DFT results

Formula & Case & Method & Remark & E$_{a}$ (forward) [eV] & Activation energy for the reverse reaction, E$_{a}$,r [eV] & Reaction energy, ΔE [eV] \\
\hline
an O vacancy near the interface of Al-doped HfO2/SiO2 on Si(001) & 0.8 Å into the amorphous SiO2 from interface 2, the first interface of SiO2 with HfO2, total charge 0, reaction: Si-Si + a free H atom → Si• + H-Si, or a bridge of H & LC-ωPBE & one path at one site in one model; may include a change elsewhere in the stack; not checked against measurements & 0.05 & 0.93 & -0.88 \\